Calculations on a free-standing (010) slab of monoclinic (P21/c) ZrO2 with 3 cation layers (nothing adsorbed on either face) with one-shot HSE06 on r2SCAN+rVV10 orbitals and geometries (remark: not checked against measurements; it may have no barrier to the lower form; only metastable) yield a surface energy (mean of both faces) of 1.9 J/m² and an energy relative to the bulk monoclinic (P21/c) phase of 1074.2 meV per cation.
With LDA on r2SCAN+rVV10 geometries, we obtain for a freestanding anatase (I41/amd) TiO2 (112) slab with 6 cation layers (exchange of one O for 2 Cl on both faces, 1 per face per 29 Å² cell) (remark: not checked against measurements) a surface energy (mean of both faces, relative to the crystal and free HCl and H2O at 0 K) of 0.5 J/m², an energy change from the bare film (per O replaced by 2 Cl, taking up HCl and giving off H2O, negative if favorable) of -1.078 eV and a magnitude of the difference between its faces' vacuum levels of 0.00 eV.
Calculations on a freestanding HfO2 membrane with (100) faces and 6 cation layers, derived from the antipolar orthorhombic Pbca polymorph (hkl in the 10.0 × 5.2 × 5.0 Å cell setting, 2 HCl/26 Å² adsorbed on each face) with HSE06 on r2SCAN+rVV10 geometries (remark: not checked against measurements) yield a surface energy (mean of both faces, relative to the crystal and free HCl at 0 K) of -0.1 J/m², an energy relative to the bulk monoclinic (P21/c) phase and free HCl at 0 K of 29.1 meV per cation, an energy of the crystal that it was cut from relative to the bulk monoclinic (P21/c) phase of 57.8 meV per cation and an energy change from the bare film (per HCl taken up, negative if favorable) of -1.687 eV.
With r2SCAN on r2SCAN+rVV10 geometries, we obtain for a (100)-cut slab of θ-Al2O3 (C2/m) with 6 cationic layers and vacuum on both sides (hkl relative to a 11.8 Å × 2.9 Å × 5.6 Å cell, unpassivated) (remark: not checked against measurements) a surface energy (mean of both faces) of 0.8 J/m², an energy relative to the bulk α (corundum, R-3c) phase of 189.6 meV per cation, an energy of the crystal that it was cut from relative to the bulk α (corundum, R-3c) phase of 54.6 meV per cation and a magnitude of the difference between its faces' vacuum levels of 0.00 eV.
With r2SCAN+rVV10, we obtain for a freestanding MgO thin film with (110) surfaces and 10 cation layers derived from the Fm-3m rocksalt structure (2×2 in-plane cell, uptake of 1 H2O per face per 50 Å²) (remark: this method missed its lab check) a surface energy (mean of both faces, relative to the crystal and free H2O at 0 K) of 1.8 J/m² and an energy change from the bare film (per H2O taken up, negative if favorable) of -2.681 eV.
Calculations on a free-standing (101) film of 5 cation layers cut from tetragonal (P42/nmc) Hf0.5Zr0.5O2 (indexed on a 3.6 × 3.6 × 5.2 Å cell, Hf and Zr in alternate planes, with 1 NH3 taken up on each face per 45 Å² cell) with PBEsol on r2SCAN+rVV10 geometries (remark: not checked against measurements; it may have no barrier to the lower form; only metastable) yield a surface energy (mean of both faces, relative to the crystal and free NH3 at 0 K) of 0.8 J/m², an energy relative to the bulk monoclinic (P21/c) phase and free NH3 at 0 K of 319.3 meV per cation and an energy change from the bare film (per NH3 taken up, negative if favorable) of -1.298 eV.
With optB88-vdW//rev-vdW-DF2, we obtain for the (221) surface of NiSi2 (Fm-3m) (outer planes as cut: Ni/Si2/Ni/Si2 at depths of 0.0/0.5/0.9/1.4 Å) (remark: not checked against measurements; in this method the crystal is unstable against its neighbouring phases) a surface energy (at mid-range chemical potentials) of 1.3 J/m².
Calculations on the (331) surface of Cu (Fm-3m) (unreconstructed, vicinal to (111)) with r2SCAN+rVV10 on rescaled PBEsol geometries (remark: not checked against measurements) yield a surface energy of 2.1 J/m². When Cu (Fm-3m) is measured, the mean surface energy is 1.65 J/m².
With r2SCAN+rVV10//rev-vdW-DF2, we obtain for a (010)-oriented surface of PtSi (platinum silicide) (Pnma) (axes: 5.7 × 3.6 × 6.0 Å) (remark: not checked against measurements) a surface energy of 1.8 J/m².